formula & space group & theory & result \\
\hline
Cu$_2$SiTe$_3$ & Cc & r2SCAN+rVV10 & lowest optical vibration at Γ 44 cm⁻¹; highest vibration at Γ, with the longitudinal shift 366 cm⁻¹ \\
low-temperature orthorhombic La$_2$NiO$_4$ & - & r2SCAN+U & lowest optical vibration at Γ 65 cm⁻¹ \\
ScGaO3 & Pna21 & r2SCAN+rVV10 & lowest optical vibration at Γ 96 cm⁻¹; highest vibration at Γ, with the longitudinal shift 793 cm⁻¹ \\
NaErTi2O6 & Pmn21 & r2SCAN+rVV10 & lowest optical vibration at Γ 99 cm⁻¹; highest vibration at Γ, with the longitudinal shift 821 cm⁻¹; mean frequency of the polar vibrations 169 cm⁻¹ \\
LuMoO$_4$ & C2/c & r2SCAN+U & lowest optical vibration at Γ 111 cm⁻¹ \\
cementite-type Pd$_3$P & - & DFT-PBEsol & lowest optical vibration at Γ 31 cm⁻¹; highest vibration at Γ, without the longitudinal shift 418 cm⁻¹; root-mean-square frequency of the vibrations 202.1 cm⁻¹ \\
Mn$_2$Ti$_3$O$_8$ & C2/m & r2SCAN+U & lowest optical vibration at Γ 103 cm⁻¹ \\
ThBC & P4$_1$22 & DFT (r2SCAN) & lowest optical vibration at Γ 31 cm⁻¹; highest vibration at Γ, without the longitudinal shift 1216 cm⁻¹ \\
Ca2FeAlPO3 & P4/nmm & r2SCAN+U & lowest optical vibration at Γ 85 cm⁻¹ \\
BaGe7N10 & Pc & lattice dynamics at Γ (perturbation theory in HSE06, with r2SCAN's k-mesh correction) & lowest optical vibration at Γ 25 cm⁻¹; highest vibration at Γ, without the longitudinal shift 998 cm⁻¹ \\
LiCa$_2$FeN$_2$ & P4$_2$/mnm & DFT (r2SCAN) & lowest optical vibration at Γ 141 cm⁻¹ \\
rock-salt thorium mononitride & - & DFT (r2SCAN) & lowest optical vibration at Γ 357 cm⁻¹; highest vibration at Γ, without the longitudinal shift 357 cm⁻¹ \\
NaTiF$_4$ & Pbcn & r2SCAN+U & lowest optical vibration at Γ 47 cm⁻¹ \\
Zn$_2$CoTeO$_6$ & C2/c & r2SCAN+U & lowest optical vibration at Γ 86 cm⁻¹ \\
Magnéli phase V$_6$O$_{11}$ & - & r2SCAN+U & lowest optical vibration at Γ 122 cm⁻¹ \\
Tl$_6$TeS$_2$ & P31m & r2SCAN+rVV10 & lowest optical vibration at Γ 24 cm⁻¹; highest vibration at Γ, with the longitudinal shift 212 cm⁻¹ \\
Mn5O8 & C2/m & DFT (r2SCAN) & lowest optical vibration at Γ 175 cm⁻¹ \\
inverse trirutile Cr$_2$WO$_6$ & P4$_2$/mnm & r2SCAN+U & lowest optical vibration at Γ 96 cm⁻¹ \\
Y$_2$Cr$_2$O$_7$ & I4$_1$/a & r2SCAN+U & lowest optical vibration at Γ 30 cm⁻¹ \\